First-principles data

When monoclinic BaMo3O10 (barium trimolybdate) in P21/c is calculated with r2SCAN, the average electron effective mass is 1.80 m_0. We ran r2SCAN on orthorhombic CuCoZrS4 in Imma and found that its shear modulus is 39.3 GPa, its Young's modulus (Y) is 104 GPa, its Poisson coefficient is 0.32, its D_calc is 4.54 g/cm3, its incompressibility K is 97.8 GPa and its universal anisotropy index (5G_V/GR + KV/KR − 6) is 0.23. When CH7F5N6O2S in P-1 is calculated with r2SCAN+rVV10, the B/G is 2.40, the longitudinal wave velocity is 3.65 km s⁻¹, the transverse wave speed cT is 1.89 km s⁻¹, the Debye sound velocity vD is 2.11 km s⁻¹, the T_Debye is 299 K and the minimal lattice thermal conductivity (k_min) is 0.94 W/(m·K). We ran r2SCAN+rVV10 on orthorhombic C5H6MnN8 in Fdd2 and found that its Bader volume averaged over Mn sites is 10.0 Å3, its Bader volume averaged over C sites is 9.5 Å3, its Bader volume averaged over N sites is 14.3 Å3 and its Bader volume averaged over H sites is 6.0 Å3. We ran r2SCAN on tetragonal BaSr2Mg3 in P4/mmm and found that its ΔEf is -0.05 eV per atom. We ran r2SCAN on hexagonal CaNb6Sn6 in P6/mmm and found that its average interband ε₂ between 800 and 2500 nm is 39. When orthorhombic CaZr2N3 in Immm is calculated with r2SCAN, the ΔEf is -1.62 eV per atom. When orthorhombic Y4SnTe3 in Cmmm is calculated with r2SCAN+rVV10, the real part ε1 of the complex permittivity for 633 nm light is 5.5 and the imaginary relative permittivity (2nk) at 633 nm is 8.2. When hexagonal ZrPtGa in P-62c is calculated with r2SCAN, the intraband plasma frequency is 1.83 eV, the rms electron group velocity at EF is 2.45 ×10⁵ m/s, the interconnect figure of merit ρλ is 39.0 ×10⁻¹⁶ Ω m², the smallest principal plasma frequency is 1.10 eV, the maximum plasma energy ħω_p is 2.77 eV and the figure of merit ρλ along the optimal transport axis is 18.8 ×10⁻¹⁶ Ω m². We ran r2SCAN+rVV10 on orthorhombic KHgAlBr4 in Imma and found that its K 3p orbital occupancy per atom is 6.0, its VBM-referenced center of mass of the occupied K 3p partial DOS is -13.61 eV, its Hg 5d orbital occupancy per atom is 10, its VBM-referenced center of mass of the occupied Hg 5d partial DOS is -4.64 eV, its Al 3p orbital occupancy per atom is 1.5 and its Br 4p orbital occupancy per atom is 5.5. We ran r2SCAN on CaGa2SnO6 in R3 and found that its bulk modulus is 165 GPa. We ran r2SCAN on tetragonal TaMnRu2 in P4/mmm and found that its Ta 5d orbital occupancy per atom is 3.8, its occupied Ta 5d band center relative to the Fermi level is -3.32 eV, its Mn 3d orbital occupancy per atom is 5.5, its occupied Mn 3d band center relative to the Fermi level is -2.83 eV, its Ru 4d orbital occupancy per atom is 7.4 and its occupied Ru 4d band center relative to the Fermi level is -2.72 eV.